Computed values

Crystal & Symmetry & Theory & Average volume per atom [Å3/atom] \\
\hline
Li$_{2}$Cu$_{5}$Zn$_{5}$ & P3m1 & r2SCAN & 12.4 \\